Calculated properties

PBEsol ΔSCF on r2SCAN+rVV10 geometries predicts that a surface Si atom (bonded to 2 Ge, and to 2 F of the adsorbate; level with the adsorbate-free surface's top heavy atom) beside reacted F2 (split into 2 × F (on Si)) on Si0.5Ge0.5(100)-(2×1), with one H on each dimer atom (coverage 0.82 per nm²) (remark: one random arrangement of the alloy; other products may be lower) has a Si 2p3/2 binding energy (referenced to the vacuum level of the adsorbate-free surface, calibrated to one measured line) of 106.08 eV and a Si 2p3/2 binding energy shift relative to the substrate peak of 2.00 eV.